Sn4CuCo2Ni [C2/m] was studied in SevenNet-l3i5 (machine-learned potential), where its Hill-averaged shear modulus G_H equals 19.81 GPa, its polycrystalline Young's modulus (Hill) equals 56.24 GPa, its Poisson's ratio ν_H in the Hill approximation equals 0.419, its aggregate compressional wave velocity V_P equals 4.127 km s⁻¹, its polycrystalline transverse sound velocity equals 1.539 km s⁻¹ and its Debye temperature (elastic) equals 199.4 K.
Within GGA-PBEsol, Mg2SrO3 [Immm] is found to have an effective mass of electrons of 0.38 mₑ.
SnCuAg2 [P3m1] was studied in PET-OMat-S (machine-learned potential), where its elastic constant C44 equals 10.58 GPa, its Poisson's ratio ν_H in the Hill approximation equals 0.439, its aggregate compressional wave velocity V_P equals 3.139 km s⁻¹, its polycrystalline transverse sound velocity equals 1.037 km s⁻¹ and its Debye temperature (elastic) equals 132.6 K.
Within MACE-MPA-0 (machine-learned potential), Ga3In2P5 [Imm2] (under biaxial strain of -0.8% in the (100) plane) is found to have an E_strained − E_unstrained of 1.364 meV/atom and an avg. in-plane stress (+ = tension) of -1.180 GPa.
Within r²SCAN, AgCu7 [Fm-3m] is found to have a density of 9.376 g/cm3, a nearest-neighbor distance averaged over all atoms of 2.587 angstrom, a unit-cell edge length a of 7.316 angstrom and a ⟨d_NN⟩ (Cu site, 12-fold coordination) of 2.587 angstrom.
In3GaP3Sb [Cm] was studied in PET-OMAD-S (machine-learned potential), where its formation energy per atom equals -0.15 eV/atom.
MoZnN2 [P3m1] was studied in LDA (remark: doubtful: it includes the strain energy of another functional's geometry), where its energy difference ΔE with respect to the P63/mmc ordered configuration equals 438.6 meV/atom.
C4Cl3CoO4Si [R3] was studied in rVV10, where its lowest Γ-point phonon frequency excluding acoustic modes (imaginary reported as negative) equals 57.93 cm-1.
LaBaSe2F [P4/nmm] was studied in PET-MAD-S 1.6+D3(BJ) (machine-learned potential), where its elastic constant C11 equals 89.00 GPa, its elastic constant C12 equals 34.32 GPa, its elastic constant C13 equals 31.05 GPa, its elastic constant C33 equals 58.15 GPa and its elastic constant C44 equals -4.85 GPa.
Be8HfSc3 [Fmmm] was studied in LDA, where its calculated band-gap energy equals 0.00 eV.
Cd5OTe4 [I-4m2] (2 GPa) was studied in AK13, where its calculated band-gap energy equals 1.57 eV.
Within PET-OMat-S+D3(BJ) (machine-learned potential), C9H5N [P-1] (at 0.5 GPa) is found to have a lowest Γ-point phonon frequency excluding acoustic modes (imaginary reported as negative) of 48.92 cm-1.
Within r²SCAN, GaInZn2MgO6 [Pm] (under biaxial strain of +1% in the (001) plane) is found to have a volume of 12.0 Å³ per atom.
Measurements on MnS (α, Fm-3m) find an ordered moment of 5 μB (for Mn, low temperature, neutron diffraction). Within LDA, manganese sulfide [P63/mmc] (remark: not the ground state) is found to have an electronic density of states near the Fermi level (within about 0.2 eV) of 0.654 states/eV per atom, a ⟨v_F⟩ of 3.265 10⁵ m/s, a spin polarization around the Fermi energy of -23.23 % and a largest on-site spin moment of 2.186 μ_B.
Ni5MoSi6 [P4mm] was studied in PET-OMat-S (machine-learned potential), where its formation energy per atom equals -0.40 eV/atom.
Within PET-OMat-S (machine-learned potential), TaRbCs2S2Se2 [Ccc2] is found to have a formation energy per atom of -1.23 eV/atom.